| Compound | System | Method | Remark | Result |
|---|---|---|---|---|
| surface-hydroxylated m-HfO2(-111) (2.3 OH_t and 2.3 OH_br per nm²) | surface O atom (bonded to H and Hf, and to Si of the adsorbate; 0.3 Å above the adsorbate-free surface's top heavy atom) beside intact adsorbed SiMeCl3, adsorbed at a surface density of 0.76 × 10¹⁴ per cm² | r2SCAN on r2SCAN+rVV10 geometries | at best metastable, as a reacted form is lower | O Bader charge (ground state) -1.47 e; net Bader charge of the core-ionized oxygen atom, core-hole charge included -0.92 e |
| hydroxylated α-Al2O3(0001), with 15.3 bridging OH per nm² | surface O atom (bonded to H and 2 Al, and to Al of the adsorbate; 0.1 Å above the adsorbate-free surface's top heavy atom) beside the adsorbed product of the step O-H* + O-AlMe2* → (O)2AlMe* + CH4 (earlier: AlMe3 monomer binds at O-H and loses Me as CH4), coverage 0.73 per nm² | r2SCAN on r2SCAN+rVV10 geometries | the product may have lower forms | O Bader charge (ground state) -1.51 e; net Bader charge of the core-ionized oxygen atom, core-hole charge included -0.94 e |
| monoclinic zirconia | pair made of a Ga atom occupying a Zr lattice site and a Ga atom occupying a Zr lattice site, q = 0 | r2SCAN | - | mean QTAIM charge q(O) of 2 atoms 3.2 Å from the centre of the defect -1.32 e; q_Bader(Zr) for one atom 3.3 Å from the defect center 2.64 e; q_Bader(O) for one atom 3.8 Å from the defect center -1.34 e; q_Bader(O) for one atom 3.9 Å from the defect center -1.35 e; q_Bader(Zr) for one atom 4.4 Å from the defect center 2.67 e; q_Bader(O) for one atom 5.0 Å from the defect center -1.34 e |
| clean wurtzite ZnO(10-10) | O atom (in C9H21O3Ti; bonded to C and Ti, and to Zn of the surface; one of 2 alike) of the adsorbed product of the step Ti(OiPr)4 → Ti(OiPr)3* + OiPr*, adsorbed at a surface density of 0.75 × 10¹⁴ per cm² | r2SCAN on r2SCAN+rVV10 geometries | the product may have lower forms | O Bader charge (ground state) -1.17 e; net Bader charge of the core-ionized oxygen atom, core-hole charge included -0.73 e; change in adsorbate Bader electron population from the ground state to the core-hole state (overestimates electron transfer) 0.28; range of initial-state O 1s core-level shifts among like atoms (max − min) 0.06 eV |